Simulation summary

- BiCa₈AsTe₄Br₂ (space group C222): DFT (PBEsol) electron effective mass 0.31 m_e